First-principles data

splitting of Al(CH3)Cl2* into co-products AlCl2* and CH3* on the (0001) face of ruthenium by harmonic transition-state theory on rev-vdW-DF2 (remark: this method missed its lab check on barriers; no saddle, as the path falls straight to the products) => log₁₀(k_−1/s⁻¹), reverse step, per site with θ = 1 for each reacting adsorbate, T = 300 °C 10.3, log10 γ at 300 °C, γ = reaction probability per gas-surface collision 0.0
*MoF6 + *B → *MoF5 + *BF on Mo(110) by harmonic transition-state theory on r2SCAN+rVV10//rev-vdW-DF2 (remark: the same calculation in rev-vdW-DF2 missed its lab check on barriers; further bonds break past the saddle) => log₁₀(k_−1/s⁻¹), reverse step, per site with θ = 1 for each reacting adsorbate, T = 300 °C -14.5
the reaction Si3H8* → SiH3SiH2SiH2* + H* on Si-terminated C54-TiSi2(111) by harmonic transition-state theory on RPBE//rev-vdW-DF2 (remark: it probably has a faster way to split) => log₁₀(k_−1/s⁻¹), reverse step, per site with θ = 1 for each reacting adsorbate, T = 300 °C 9.6, log10 γ at 300 °C, γ = reaction probability per gas-surface collision -10.0
the reaction Ta(CH3)3Cl2* + AlH3* → Ta(CH3)3Cl* + AlH3Cl* on Al-terminated Al3Ta(110) by harmonic transition-state theory on r2SCAN+rVV10//rev-vdW-DF2 (remark: the same calculation in rev-vdW-DF2 missed its lab check on barriers; a lower path, on which other bonds change too, may exist) => log₁₀(k_−1/s⁻¹), reverse step, per site with θ = 1 for each reacting adsorbate, T = 300 °C -10.2
Br loss from SiH2Br* to give SiH2* and Br* on the Si-terminated (10-11) facet of hexagonal-phase MoSi2 by harmonic transition-state theory on r2SCAN+rVV10//rev-vdW-DF2 (remark: the same calculation in rev-vdW-DF2 missed its lab check on barriers; the surface itself rearranges) => log₁₀(k_−1/s⁻¹), reverse step, per site with θ = 1 for each reacting adsorbate, T = 300 °C 4.7
reaction Rh(cyclo[CH2CHCHCHCHCH])(MeCp)* → Rh(MeCp)* + cyclo[CH2CHCHCHCHCH]* on Rh(211) by harmonic transition-state theory on optB88-vdW//rev-vdW-DF2 (remark: the same calculation in rev-vdW-DF2 missed its lab check on barriers) => log₁₀(k_−1/s⁻¹), reverse step, per site with θ = 1 for each reacting adsorbate, T = 300 °C 6.6
step in which adsorbed AlH(CH3)2 and adsorbed CuCl react to give adsorbed AlH(CH3)2Cl and adsorbed Cu on Al-terminated θ-CuAl2(001) by harmonic transition-state theory on optB88-vdW//rev-vdW-DF2 (remark: the same calculation in rev-vdW-DF2 missed its lab check on barriers; an adsorbate has partly split; the surface itself rearranges; no saddle, as the path falls straight to the products) => log₁₀(k_−1/s⁻¹), reverse step, per site with θ = 1 for each reacting adsorbate, T = 300 °C 7.7
C2H5* → CH3* + CH2* step on the Al-terminated (110) facet of γ-TiAl by harmonic transition-state theory on r2SCAN+rVV10//rev-vdW-DF2 (remark: the same calculation in rev-vdW-DF2 missed its lab check on barriers; a lower minimum than the products' lies just after the saddle; the slab's lower magnetic state isn't used) => log₁₀(k_−1/s⁻¹), reverse step, per site with θ = 1 for each reacting adsorbate, T = 300 °C -0.5
reaction Co(CH3CH(CH3)NCHCHNC(CH3)CH3)(iPr-dad)* → Co(iPr-dad)* + CH3CH(CH3)NCHCHNC(CH3)CH3* on Al/Co-terminated CoAl(110), iPr-dad: 1,4-diisopropyl-1,4-diazabutadiene by harmonic transition-state theory on optB88-vdW//rev-vdW-DF2 (remark: the same calculation in rev-vdW-DF2 missed its lab check on barriers; the barrier may be far too high, as the path may not begin at the reactant's lowest pose) => log₁₀(k_−1/s⁻¹), reverse step, per site with θ = 1 for each reacting adsorbate, T = 300 °C -1.6
the reaction H2O* + Cl* → HCl* + OH* on Ni-terminated δ-Ni2Si(100) (axes b < a < c) by harmonic transition-state theory on RPBE//rev-vdW-DF2 => log₁₀(k_−1/s⁻¹), reverse step, per site with θ = 1 for each reacting adsorbate, T = 300 °C 12.2
dissociation of adsorbed WOCl4 into adsorbed WOCl3 and Cl on W(110) by harmonic transition-state theory on rev-vdW-DF2 (remark: this method missed its lab check on barriers; it probably has a faster way to split; no saddle, as the path falls straight to the products) => log₁₀(k_−1/s⁻¹), reverse step, per site with θ = 1 for each reacting adsorbate, T = 300 °C 2.5, log10 γ at 300 °C, γ = reaction probability per gas-surface collision 0.0
CHCHCCHCH(ads) → CHCHC(ads) + C2H2(ads) on PtSi(011) with Si termination, axes b < a < c by harmonic transition-state theory on RPBE//rev-vdW-DF2 (remark: a lower minimum than the products' lies just after the saddle) => log₁₀(k_−1/s⁻¹), reverse step, per site with θ = 1 for each reacting adsorbate, T = 300 °C 1.5
MoO2(NH2)Cl* → MoO2(NH)Cl* + H* on the Mo/N-terminated β-Mo2N(001) surface by harmonic transition-state theory on rev-vdW-DF2 (remark: this method missed its lab check on barriers; the program warned about an electronic state) => log₁₀(k_−1/s⁻¹), reverse step, per site with θ = 1 for each reacting adsorbate, T = 300 °C 3.2
the reaction SiSiSi* → Si2* + Si* on Ir(211) by harmonic transition-state theory on rev-vdW-DF2 (remark: this method missed its lab check on barriers; the barrier may be too low, as DFT didn't follow the whole path) => log₁₀(k_−1/s⁻¹), reverse step, per site with θ = 1 for each reacting adsorbate, T = 300 °C 12.8
splitting of Co(CO)3(NO)* into co-products Co(CO)2(NO)* and CO* on the (0001) face of cobalt by harmonic transition-state theory on RPBE//rev-vdW-DF2 (remark: it probably has a faster way to split; no saddle, as the path falls straight to the products) => log₁₀(k_−1/s⁻¹), reverse step, per site with θ = 1 for each reacting adsorbate, T = 300 °C -0.8, log10 γ at 300 °C, γ = reaction probability per gas-surface collision -6.6